DFT results

Formula & System & Method & Remark & Distance from the attacked B to the leaving C [Å] & Distance from the attacked B to the molecule's O [Å] & Distance from the molecule's O to the transferred H [Å] & Distance from the leaving C to the transferred H [Å] \\
\hline
a-SiBCN containing 8 at.% H (Si$_{28}$B$_{24}$N$_{54}$C$_8$H$_{10}$ cell) & reaction B-C + CH3OH → B-OCH3 + H-C of one molecule with one B-C bond, at one 1.65 Å bond picked for a low transition state, with the attacked B bonded to 2 N and 1 C, and the leaving C to 3 B and 1 Si at angles of 103°, 113° and 117° to the bond, in the product & r2SCAN+rVV10 & the glass is a bond-switching model & 3.06 & 1.36 & 2.83 & 1.09 \\